{"compound": "Ti2Pt3", "space_group": "Cmcm", "system": "+0.8% uniaxial strain along [001]", "method": "PBEsol", "mean density of states in a window of roughly ±0.2 eV centred on E_F [states/eV per atom]": 0.642, "total energy per atom referenced to zero strain [meV atom⁻¹]": 0.679, "σ (uniaxial, tension positive) [GPa]": 2.030}